At the HSE06 on r2SCAN geometries level, a Zn atom (bonded to 4 O at 1.92 to 2.06 Å) in low-density amorphous structure of InGaZnO4 at 5.24 grams per cubic centimetre (quenched sample no. 4, free of defects) (remark: such values missed their lab check; a learned potential made the glass) shows a ⁶⁷Zn quadrupolar coupling constant C_Q of 26.5 MHz.
At the LAK on r2SCAN geometries level, a Zn atom (bonded to 4 O; 3.11 Å from the defect) at an O vacancy holding two H (charge 0; as two H on metals; the missing O was bonded to 1 In and 3 Zn; nearest metals Zn at 2.1 Å, Zn at 2.1 Å, Zn at 2.3 Å, In at 2.3 Å and Zn at 3.2 Å) in amorphous indium zinc oxide with an atomic In:Zn ratio of 1:3 (remark: such values missed their lab check; a learned potential made the glass) shows a ⁶⁷Zn quadrupolar coupling constant C_Q of 40.4 MHz.